Computed values

Ni₆In₂N (Fm3̄m, cubic) | DFT-PBEsol (remark: without LO-TO splitting) | top zone-centre optical mode 567 1/cm